Computed values

M-type GdTaO4 (space group C2/c) / r²SCAN / free path beyond which half of the heat is carried at 300 K by the Boltzmann equation in r2SCAN 25.3 nm / share of the heat-carrying phonons' scattering that is by four-phonon collisions at 300 K by the Boltzmann equation in r2SCAN 5.4 %
Bi4CdTe7 (space group P-3m1) / r2SCAN+rVV10 / free path beyond which half of the heat is carried at 300 K by the Boltzmann equation in r2SCAN 20.3 nm / mean lattice thermal conductivity with one isotope of each element at 300 K by the Boltzmann equation in r2SCAN 1.11 W/(m K) / share of the heat-carrying phonons' scattering that is by four-phonon collisions at 300 K by the Boltzmann equation in r2SCAN 8.2 % / lattice thermal conductivity in its best direction at 300 K by the Boltzmann equation in r2SCAN 1.44 W/(m K)
Ba2IrO5 (space group Pnma) / r²SCAN / free path beyond which half of the heat is carried at 300 K by the Boltzmann equation in r2SCAN 13.7 nm / share of the heat-carrying phonons' scattering that is by four-phonon collisions at 300 K by the Boltzmann equation in r2SCAN 11.1 %
PtY$_{3}$O (space group Cmcm) / r²SCAN / free path beyond which half of the heat is carried at 300 K by the Boltzmann equation in r2SCAN 6.1 nm / share of the heat-carrying phonons' scattering that is by four-phonon collisions at 300 K by the Boltzmann equation in r2SCAN 10.4 % / rise in the lattice thermal conductivity in r2SCAN at 300 K with one isotope of each element 0.04 %
Cr$_{3}$Mg$_{2}$YS$_{8}$ (space group R-3m) / r²SCAN / free path beyond which half of the heat is carried at 300 K by the Boltzmann equation in r2SCAN 110.8 nm / share of the heat-carrying phonons' scattering that is by four-phonon collisions at 300 K by the Boltzmann equation in r2SCAN 5.9 % / rise in the lattice thermal conductivity in r2SCAN at 300 K with one isotope of each element 1.16 %
Bi$_{2}$Mn$_{2}$Ba (space group P-3m1) / r²SCAN / free path beyond which half of the heat is carried at 300 K by the Boltzmann equation in r2SCAN 45.8 nm / share of the heat-carrying phonons' scattering that is by four-phonon collisions at 300 K by the Boltzmann equation in r2SCAN 11.7 %
Ca3IrO6 (space group R-3) / r²SCAN / free path beyond which half of the heat is carried at 300 K by the Boltzmann equation in r2SCAN 68.3 nm / share of the heat-carrying phonons' scattering that is by four-phonon collisions at 300 K by the Boltzmann equation in r2SCAN 2.6 %
In$_{2}$Mg$_{2}$TeS$_{4}$ (space group P-3m1) / r2SCAN+rVV10 / free path beyond which half of the heat is carried at 300 K by the Boltzmann equation in r2SCAN 45.1 nm / share of the heat-carrying phonons' scattering that is by four-phonon collisions at 300 K by the Boltzmann equation in r2SCAN 8.8 %